| compound | method | remark | electron barrier [eV] | hole barrier [eV] |
|---|---|---|---|---|
| fcc Pd(111)/tetragonal MgF2(101) stack | r²SCAN+rVV10 with HSE06 band edges | this method failed a lab check: a barrier's change between two metals on one substrate | 4.11 | 5.52 |